compound	symmetry	case	theory	remark	result	experiment
orthorhombic Sr₄InGe₃	Imm2	-	r2SCAN, from the Fermi surface	-	average Drude plasma frequency 2.64 eV	-
orthorhombic potassium magnesium phosphate (KMgPO₄)	Pna2₁	-	r2SCAN+rVV10	without LO-TO splitting	highest optical phonon frequency at Γ 1143 1/cm	-
Gd2H4S	R-3m	-	r2SCAN meta-GGA	-	maximum local magnetic moment 6.83 μ_B; saturation magnetisation μ_0M_s 0.00 T; FM stabilisation energy against the most favourable competing order -6 meV per magnetic atom	-
trigonal Nd₂Ti₃O₉	P3̄c1	-	r2SCAN meta-GGA	-	mass per unit volume 5.60 g/cc	-
tetragonal Ti₂ReGe₂	P4/mbm	non-spin-polarized	r2SCAN meta-GGA	-	mass per unit volume 9.32 g/cc; cohesive energy per atom 5.42 eV per atom; N(EF) 0.546 per eV per atom	-
Ag2AuI3	C2	-	at 0 K, r2SCAN	-	maximum clamped Pockels coefficient r^S 5.52 pm/V; largest n³r at constant strain 67.3 pm/V; n³r^S/ε in the optimum orientation (ε ∥ applied field) 7.68 pm/V	-
tetragonal beryllium imide (BeNH)	P4/nmm	-	r2SCAN meta-GGA	-	heat of formation -0.87 eV per atom	-
NbMoCN	P3m1	-	r2SCAN meta-GGA	-	magnetic moment per atom 0.00 μ_B/atom	-
cubic Li₂IrAs	F4̄3m	-	DFT (PBE)	-	magnetic moment per atom 0.00 μ_B/atom	-
rhombohedral Al₆Si₄Sb	R3̄c	-	r2SCAN meta-GGA	-	width of the spectral range with hyperbolic behavior 0.00 eV; chroma C* 1; lightness index L* 92; CIE a* 0.00; yellowness (b*) 1; lowest plasma energy Ep over electric-field directions 4.81 eV	-
cubic In₃TaSe₄	I4̄3m	-	HSE06 with spin-orbit coupling	-	offset of the lowest direct bandgap above the fundamental bandgap (HSE06 hybrid functional with spin–orbit interaction) 0.00 eV; HSE06 band gap reduction due to spin-orbit coupling 0.04 eV	-
tetragonal Li₂MgTiO₄	I4̄	-	r2SCAN meta-GGA	-	calculated Eg^dir 5.67 eV	-
cubic ZrTaTc₂	Fm3̄m	-	r2SCAN meta-GGA	-	mass per unit volume 11.65 g/cc; decomposition energy ΔEd (compound minus competing phases) 4 meV per atom; cohesive energy per atom 7.04 eV per atom; N(EF) 0.77 per eV per atom	-
orthorhombic niobium dioxide bromide (NbO₂Br)	Ama2	-	r2SCAN+rVV10, at 0 K, by one route	-	spontaneous polarization Ps 35.4 μC cm⁻²	-
orthorhombic LuGa	Cmcm	-	r2SCAN meta-GGA	-	heat of formation -0.69 eV per atom	-
hexagonal ordered K₀.₂₅Na₀.₇₅S	P6̄m2	-	r2SCAN meta-GGA	-	heat of formation -0.97 eV per atom	-
K2NiF4-type Ba₂ZrO₄	-	-	r2SCAN+rVV10	-	magnetic moment per atom 0.00 μ_B/atom	-
cubic Li₂AgSb	F4̄3m	-	r2SCAN meta-GGA	-	εs 28.2	-
BaNb2O4	Pbcm	-	HSE06 hybrid DFT	-	calculated VBM–CBM gap 1.46 eV	-
tetragonal Cu₂AuTaSe₄	P4̄2m	-	r2SCAN meta-GGA	-	CBM effective mass 0.67 m0	-
orthorhombic BeSiS	Pnma	-	r2SCAN meta-GGA	-	average volume per atom 16.5 Å3/atom	-
CaInSn3Sb3	Pm-3m	-	r2SCAN+rVV10	-	total solar absorptance of a smooth, flat surface 20 %; −Re(ε)/Im(ε) at a wavelength of 633 nm 1.77; reflectance at 633 nm 83 %; T_vis (daylight, 10 nm thick film) 27 %; absolute reflectance anisotropy between polarizations at 633 nm 0 points	-
monoclinic MgGa₂Br₈	C2/m	-	r2SCAN+rVV10	-	average volume per atom 30.6 Å3/atom	-
tetragonal HoZnCH	P4/nmm	-	r2SCAN meta-GGA	-	heat of formation -0.25 eV per atom	-
orthorhombic Li₂IrPt	Pmm2	-	r2SCAN+rVV10	-	maximum local magnetic moment 0.20 μ_B; saturation magnetisation μ_0M_s 0.00 T; magnitude of the spin polarisation P at the Fermi energy 0.0 %; FM stabilisation energy against the most favourable competing order -1.1 meV per magnetic atom	-
tetragonal LaPt₂CdIn	I4̄m2	element: La	PBEsol, harmonic	-	La RMS thermal displacement per Cartesian direction at 298 K from PBEsol 0.103 Å	-
Rb2Ti2O5	C2/m	-	r2SCAN+rVV10	-	average volume per atom 16.3 Å3/atom	-
tetragonal Cu₄HfS₄	I4̄2m	-	r2SCAN meta-GGA	-	clamped-ion dielectric permittivity ε(∞) 7.76	-
ZnNbVO6	Cm	-	r2SCAN+rVV10	-	average volume per atom 11.4 Å3/atom	-
cubic CsBeNbO₄	F4̄3m	-	r2SCAN+rVV10	-	average volume per atom 18.3 Å3/atom	-
Na3Li4Cu18	P4/mmm	-	r2SCAN meta-GGA	-	mass per unit volume 5.42 g/cc; decomposition energy ΔEd (compound minus competing phases) 43 meV per atom; N(EF) 0.32 per eV per atom	-
Ca2InN	Cmcm	-	r2SCAN meta-GGA	-	mass per unit volume 3.95 g/cc; decomposition energy ΔEd (compound minus competing phases) -19 meV per atom; cohesive energy per atom 3.68 eV per atom; N(EF) 0.28 per eV per atom	Ca2InN (orthorhombic): density 3.915 g/cm³ (single crystal, 160 K, X-ray density from lattice parameters)